SrTaNO₂ (space group Pmc2₁), (0 1 0) facet, 23.0 Å thick film | PBE (remark: doubtful: it includes the strain energy of another functional's geometry) | surface energy: 1.8 J/m²
MgO (space group Fm-3m), (001) surface, 6.3 Å film | MACE-MPA-0 (machine-learned potential) | surface energy: 0.8 J/m² [lab value: surface energy = 1.15 J/m² (rock-salt, (001) face)]